| Formula | Symmetry | Functional | Static dielectric constant κ |
|---|---|---|---|
| GaO(OH) | R3m, No. 160 | DFT (r2SCAN) | 8.6 |
| MgBrCl | P3̄m1, No. 164 | r2SCAN+rVV10 | 5.3 |
| Li₄TeI₂ | R3̄m, No. 166 | r2SCAN+rVV10 | 5.7 |
| ZnS₂ | Pa3̄, No. 205 | DFT (r2SCAN) | 16.4 |
| LiSiBO4 | R3 | DFT (r2SCAN) | 5.9 |